First-principles data

At the DFT-PBE level, the neutral point defect N(P) (site 2 of 2) in In₃NPAs (space group P3m1) (36-atom supercell, elemental reference states) (remark: doubtful) shows a defect formation energy of 0.93 eV. Experimentally, bulk SiC (4H, P63mc) has a band gap of 3.23 eV (approximate). At the DFT (r2SCAN) level, the (10-10) surface of 4H-SiC (space group P63mc) (5.3 Å film, hydrogen-capped) shows a calculated band-gap energy of 3.57 eV. At the rev-vdW-DF2 level, YGe₂SbTe₅ (space group P3m1) shows a lattice constant a of 4.274 angstrom and a c of 17.23 angstrom. According to HSE06@PBE, ZnGaPS (space group R3m) has a calculated band-gap energy of 2.78 eV. At the DFT (r2SCAN) level, the (100) surface of SnSi2 (space group I-4m2) (8.2 Å film, hydrogen-capped) shows an electron affinity of 3.62 eV. As measured, the (110) surface of InP (F-43m) has an electron affinity of 4.38 eV (single crystal, (110) face, photoelectric threshold minus gap). At the DFT-PBEsol level, the (110) face of cubic InP (space group F-43m) (d_slab = 22.9 Å) shows an electron affinity of 4.29 eV. According to DFT-PBEsol, a 2D form of MnGeCl₆ (space group R3) (2-layer) has a valence band maximum below the vacuum level of 6.19 eV. According to DFT-PBE, a (10-10) thin film of CrTe (ca. 10 Å thick) has a net magnetic moment μ of 1.85 μ_B/atom. According to DFT (LDA), the (001) face of V₂WGe₆ (space group C222) (d_slab = 19.9 Å) (remark: doubtful: it includes the strain energy of another functional's geometry) has a γ_surf of 1.74 J m-2. At the HSE06+D3(BJ)-ATM level, Mg₂SnSiN₄ (space group Pm) shows a calculated band-gap energy of 1.41 eV. At the MACE-MPA-0 (machine-learned potential) level, Fe3Co3NiPd2 (space group P31m) shows a formation energy of 0.07 eV atom⁻¹. According to DFT (LDA), a 2D form of HfSeTe (space group P3m1) (4-layer) (remark: doubtful) has a WF of 5.06 eV.